Calculated properties

| compound | case | method | remark | shortest bond length C-H [Å] | longest bond length C-H [Å] | bond length C-N [Å] | height above the adsorbate-free surface's top heavy atom [Å] |
|---|---|---|---|---|---|---|---|
| (101) face of alpha-cristobalite SiO<sub>2</sub> carrying 4.9 hydroxyls per square nanometre as single silanols | C atom (in C10H29N4Ta; bonded to 3 H and N; one of 6 alike) of reacted Ta(NtBu)(NMe2)3 (turned into C10H29N4Ta (with H2 from the slab, on O)), 0.61 nm⁻² coverage | r2SCAN+rVV10 | other products may be lower | 1.09 | 1.10 | 1.45 | 4.8 |